DFT results

| Compound | Symmetry | Case | Functional | Remark | A_iso(⁶⁹Ga) [MHz] | Anisotropic part (A∥ − a_iso)/2 of the ⁶⁹Ga hyperfine interaction [MHz] |
|---|---|---|---|---|---|---|
| wurtzite GaN | P63mc | F on N's site next to P on N's site, charge +1, spin 1/2, about C1 symmetry, nucleus: Ga with 2 N at 1.92 Å and 1 P at 2.23 Å, with the most spin | PBEsol on HSE06 geometries | this charge is never the stable one; the isotropic part lacks core polarization | 1146 | 74.0 |